DFT results

RPBE on rescaled PBEsol geometries predicts that a free-standing wire, 0.93 nm across and running along [10-10], of Co [P6_3/mmc] (28 atoms per repeat) (remark: this method missed its lab check on elements' work functions) has a work function of 4.15 eV. scalar-relativistic MP2 predicts that a neutral B atom interacting with a neutral Xe atom in vacuum (lowest electronic state found, relative to the separate atoms) (remark: not checked against measurements) has an interaction energy (2 Å apart) of 1.732 eV, an interaction energy (2.2 Å apart) of 0.936 eV, an interaction energy (2.4 Å apart) of 0.506 eV, an interaction energy (2.6 Å apart) of 0.262 eV, an interaction energy (2.8 Å apart) of 0.120 eV and an interaction energy (3 Å apart) of 0.040 eV. vdW-DF2 predicts that dicobalt hexacarbonyl tert-butylacetylene adsorbed on bare Ru(0001) (coverage 0.63 per nm², intact) (remark: the same calculation in r2SCAN+rVV10 missed its lab check; partly dissociated, with a bond stretched by over 18%) has an adsorption energy (negative if bound) of -2.52 eV. r²SCAN+rVV10 gives the reaction O-H* + SiMe3(NMe2) → O-SiMe3* + HNMe2 (first ligand exchange) on TiN(111), with a full layer of O in the places of the next N, and H on one O in three (0.93 nm² cell) (remark: this method missed its lab check on barriers; a higher saddle may lie on the way; the saddle covers only a later part of the step) an activation barrier (from an intermediate) of 1.46 eV, a transition-state energy (relative to the separated reactants) of 0.22 eV, a reverse barrier (from the adsorbed products) of 1.54 eV and an overall barrier (largest rise from any state to a later one, desorption included) of 1.46 eV. transition-state theory on optB88-vdW//r²SCAN+rVV10 predicts that the reaction Ge-H* + Si2H6 → Ge-SiH2(SiH3)* + H2 on hydrogen-passivated Si0.5Ge0.5(100)-(2×1) surface with a single H on every dimer atom (1.22 nm² cell, gas at 10 Pa) (remark: r2SCAN+rVV10 missed its lab check on sticking probabilities; one random arrangement of the alloy) has a log10 of the net rate per site in s⁻¹, ignoring competing reactions (150 °C) of -16.2, a log10 of the net rate per site in s⁻¹, ignoring competing reactions (250 °C) of -13.0, a log10 of the net rate per site in s⁻¹, ignoring competing reactions (350 °C) of -10.7 and a log10 of the net rate per site in s⁻¹, ignoring competing reactions (450 °C) of -9.1. collision-limit rate theory on PBE0-D3(BJ)//ωB97X-D3(BJ) gives the metathesis reaction HfCl4 + Al(CH3)3 → Hf(CH3)Cl3 + Al(CH3)2Cl in the gas phase (remark: not checked against measurements; no saddle was found, and the real rate may be far lower) a log10 of an upper bound on the rate constant in cm³ molecule⁻¹ s⁻¹ (100 °C, high-pressure limit) of -10.2, a log10 of an upper bound on the rate constant in cm³ molecule⁻¹ s⁻¹ (200 °C, high-pressure limit) of -9.9, a log10 of an upper bound on the rate constant in cm³ molecule⁻¹ s⁻¹ (300 °C, high-pressure limit) of -9.7 and a log10 of an upper bound on the rate constant in cm³ molecule⁻¹ s⁻¹ (400 °C, high-pressure limit) of -9.6. HSE06 on r²SCAN geometries gives a Ga atom (bonded to 4 O; 2.81 Å from the defect) at interstitial H (charge -1; as H on metal; nearest metals In at 1.9 Å, In at 2.0 Å, Ga at 2.8 Å, In at 3.0 Å and In at 3.1 Å) in amorphous 4:1:1 indium-gallium-zinc oxide (remark: such values missed their lab check; a learned potential made the glass; usually not the lowest form at this charge) a quadrupole coupling C_Q of ⁷¹Ga of 23.4 MHz. r²SCAN+rVV10 predicts that Sn-doped wurtzite Zn0.67Mg0.33O with Sn on 2.08% of cation sites and charge-compensating vacancies on 2.08% of cation sites (stress-free, one quasi-random Zn30Mg16SnO48 cell, single domain) (remark: not checked against measurements; linear only in small strains) has an elastic constant C11 of 198 GPa, an elastic constant C12 of 121 GPa, an elastic constant C13 of 102 GPa, an elastic constant C33 of 110 GPa and an elastic constant C44 of 43 GPa. HSE06 hybrid DFT predicts that a H substitutional in C [Fd-3m] (neutral, 1 unpaired electron, H relaxed off the site) (remark: its small supercell probably lowers the symmetry; from a small supercell, whose images affect the defect strongly) has a distance from H to C (the 4th nearest C among the neighbors of H and of its starting site) of 1.97 Å and a stretching force constant between H and C (the 4th nearest C among the neighbors of H and of its starting site) of 0.9 eV/Å². r²SCAN+rVV10 predicts that AlMe3 adsorbed on InP(100)-(2×2), ending in P dimers with one H each (coverage 0.72 per nm², intact) (remark: not checked against measurements; counts from the monomer, though the vapour can be largely dimers; at best metastable, as a reacted form is lower in r2SCAN+rVV10) has an adsorption energy (negative if bound) of -1.11 eV. B2GP-PLYP-D3(BJ)//ωB97X-D3(BJ) gives the electron-induced heterolytic cleavage Si2HCl5 → SiHCl2SiCl2⁺ + Cl⁻ in the gas phase (parent molecule: pentachlorodisilane) (remark: not checked against measurements) a thermochemical threshold energy at 0 K of 8.46 eV. HSE06//r²SCAN+rVV10 predicts that GaN(10-10), with one F on each top Ga and one H on each top N (remark: a thin slab's edges, which may be those of its other face) has a valence band maximum relative to the vacuum level of -8.67 eV and a conduction band minimum relative to the vacuum level of -4.81 eV. transition-state theory on rev-vdW-DF2//r²SCAN+rVV10 predicts that the reaction RuCp2 → C10H9Ru* + H* (by C-H scission; RuCp2 = bis(cyclopentadienyl)ruthenium) on amorphous WO3 with 4.1 OH per nm² (a model of tungsten's native oxide) (1.46 nm² cell, gas at 10 Pa) (remark: this method missed its lab check on sticking probabilities; one patch of a glass that a learned potential made; with estimated vibrations) has a log10 of the rate constant of the reaction from the adsorbed state in s⁻¹ (250 °C) of -0.9. harmonic transition-state theory on optB88-vdW//rev-vdW-DF2 gives surface decomposition of SiCl2* to SiCl* + Cl* on the Si termination of TaSi2(10-12) (remark: the same calculation in rev-vdW-DF2 missed its lab check on barriers; the saddle is mainly another motion than the bond's breaking) a log10 of the forward rate constant in s⁻¹ (200 °C) of 8.6, a log10 of the forward rate constant in s⁻¹ (300 °C) of 9.2, a log10 of the forward rate constant in s⁻¹ (400 °C) of 9.6, a log10 of the backward rate constant in s⁻¹ (300 °C, per site at unit coverages) of 4.5 and a log10 of the reaction probability per collision from the gas (300 °C) of 0.0. rev-vdW-DF2 predicts that solid Ga(Me)3 (molecular crystal, space group C2/c, 8 formula units per primitive cell) (remark: this method missed its lab check on differences between like compounds; melting and decomposition are ignored; this method overstates metal-organics' vapor pressures, on average over tenfold; a very soft mode may overstate the entropy and pressure; this functional's sublimation energies depend on the pseudopotentials) has a log10 of the vapor pressure in Pa (-125 °C) of -2.4, a log10 of the vapor pressure in Pa (-75 °C) of 1.9, a log10 of the vapor pressure in Pa (-25 °C) of 4.4, a log10 of the vapor pressure in Pa (25 °C) of 6.0 and a sublimation temperature at a vapor pressure of 1 Torr of 202 K. harmonic transition-state theory on RPBE//rev-vdW-DF2 gives surface decomposition of AlHCl2* to AlHCl* + Cl* on the Al termination of RuAl(100) a log10 of the forward rate constant in s⁻¹ (200 °C) of 6.3, a log10 of the forward rate constant in s⁻¹ (300 °C) of 7.5, a log10 of the forward rate constant in s⁻¹ (400 °C) of 8.3, a log10 of the backward rate constant in s⁻¹ (300 °C, per site at unit coverages) of 9.2 and a log10 of the reaction probability per collision from the gas (300 °C) of 0.0.